Calculations on the (001) face of indium (In) (I4/mmm, no. 139) (11.3 Å thick layer) with PBEsol yield an avg. NN distance r<sub>NN</sub> of 3.318 Å and a vertical distance between the film's topmost and bottommost nuclei of 9.249 Å.
With PBE, we obtain for N at the O position (site 2 of 3) in Ru<sub>3</sub>PtO<sub>8</sub> (Cmmm, no. 65) (with 6.25% nitrogen) (remark: doubtful: the average over energy may be far from the value at the Fermi level itself, and can even change the other way) an average DOS within approximately ±0.4 eV of the Fermi level of 0.514 states/eV per atom.